Calculated properties

[r²SCAN+rVV10] Fe₂OBr₄ (space group C2/m): formation energy = -0.84 eV per atom
[r²SCAN] TaCo5 (space group F-43m): formation energy = -0.02 eV per atom
[r²SCAN+U+rVV10] Mn₄NBr₅ (space group P1̄): formation energy = -0.96 eV per atom
[r²SCAN+rVV10] Fr₄Sb₂S₅ (space group C2): formation energy = -1.01 eV per atom
[r²SCAN] YB3O6 (space group P21): formation energy = -2.94 eV per atom
[r²SCAN+U] Li4Fe3O8 (space group P4332): formation energy = -1.72 eV per atom
[r²SCAN] VMgHO₂ (space group P4/mmm): formation energy = -1.70 eV per atom
[PBEsol] Fe₄Li₂S₇ (space group P1): formation energy = -0.50 eV per atom
[r²SCAN] Ga₂NiY₅ (space group Fmmm): formation energy = -0.47 eV per atom
[r²SCAN] PbKAs (space group P6₃/mmc): formation energy = -0.31 eV per atom
[r²SCAN+rVV10] In₂AuLiSe₄ (space group C2/m): formation energy = -0.67 eV per atom
[r²SCAN] InBeCuS₃ (space group P2₁): formation energy = -0.80 eV per atom